Simulation summary

crystal, system, theory, remark, shift of the onset of the O K-edge absorption (relative to the same atom without the defect) [eV], shift of the centroid of the O K-edge absorption (relative to the same atom without the defect) [eV]
non-crystalline InGaZnO4, "O atom (neighbours Ga at 1.87 Å (which has 4 O), Ga at 1.90 Å (4 O), In at 2.13 Å (5 O); 2.42 Å from the defect) at an O vacancy (charge +2; the missing O was bonded to 3 In and 1 Ga; nearest metals In at 2.2 Å, Ga at 2.4 Å, In at 2.4 Å, In at 2.6 Å and Ga at 3.4 Å)", r²SCAN with a full core hole, such values missed their lab check; a learned potential made the glass, 0.16, -0.35